Calculated properties

r2SCAN+rVV10 run on (111)-oriented TiN with one NH on every N site of the next growth layer, surface N atom (bonded to H and 3 Ti, and to Zn of the adsorbate; 0.1 Å above the adsorbate-free surface's top heavy atom; one of 2 alike) beside the adsorbed product of the step N-H* + ZnEt2 → N-ZnEt* + C2H6, adsorption density 1.08 nm⁻² (remark: an idealized termination; the product may have lower forms) finished: r(N-H) = 1.02 Å, smallest bonded N–Ti distance = 2.06 Å, length of the longest nitrogen–titanium bond = 2.11 Å, d(N–Zn_ads) = 2.25 Å
r2SCAN+rVV10 run on amorphous Si3N4 slab with 4.3 F/nm² and 4.3 NH/nm² on its surface, surface N atom (bonded to H and Si, and to W of the adsorbate; level with the adsorbate-free surface's top heavy atom) beside reacted WF6 (split into F5W (on N) and F (on Si)), adsorption density 0.86 nm⁻² (remark: one small patch, and a learned potential made the glass; the surface is metastable, as it has a lower form; other products may be lower) finished: r(N-H) = 1.02 Å, r(N-Si) = 1.75 Å, d(N–W_ads) = 1.94 Å
r2SCAN+rVV10 run on (-111)-oriented monoclinic HfO2 after surface hydroxylation (2.3 × 10¹⁴ terminal and 2.3 × 10¹⁴ bridging OH groups/cm²), N atom (bonded to H and 2 C, and to Hf of the surface; donating an H bond to O) of intact adsorbed HNEt2, adsorption density 0.76 nm⁻² finished: r(N-H) = 1.03 Å, r(N-C) = 1.49 Å, adsorbate–surface N–Hf bond length = 2.44 Å, r(H···O) as hydrogen-bond donor = 1.91 Å, vertical distance above the highest heavy atom of the adsorbate-free surface = 0.8 Å